Computed values

LAK on r2SCAN geometries predicts that a Ga atom (bonded to 4 O; to 5 O without the defect; 2.26 Å from the defect) at an O vacancy (charge +2; the missing O was bonded to 2 Ga and 1 Zn; nearest metals Zn at 1.6 Å, Ga at 2.3 Å, Ga at 2.3 Å, Ga at 2.6 Å and Ga at 3.2 Å) in amorphous InGaZnO<sub>4</sub> (remark: such values missed their lab check; a learned potential made the glass) has a nuclear quadrupole coupling constant C_Q of ⁷¹Ga of 24.4 MHz.

LAK on r2SCAN geometries predicts that a Ga atom (bonded to 5 O; 3.56 Å from the defect) at an O vacancy holding one H (charge +1; as H on metal; the missing O was bonded to 3 Ga; nearest metals Ga at 1.7 Å, Ga at 1.9 Å, Ga at 2.5 Å, Ga at 3.1 Å and Ga at 3.5 Å) in amorphous Ga<sub>2</sub>O<sub>3</sub> (remark: such values missed their lab check; a learned potential made the glass) has a nuclear quadrupole coupling constant C_Q of ⁷¹Ga of -12.4 MHz.